Formula	Space group	Case	Method	Lowest optical phonon frequency at Γ (imaginary shown as negative) [cm⁻¹]
orthorhombic BeCd<sub>2</sub>HgS<sub>4</sub>	Pmm2, orthorhombic	-	PET-OMat-S (machine-learned potential)	32.03
ZnTe	P6422	+1.2% biaxial strain in the (11-20) plane	BEEF-vdW	-26.96
hexagonal NaPRb<sub>2</sub>	P6<sub>3</sub>/mmc, hexagonal	biaxially strained by -1.5% in the (0001) plane	r²SCAN	50.31
YFI2	P63/mmc	-	rVV10	17.37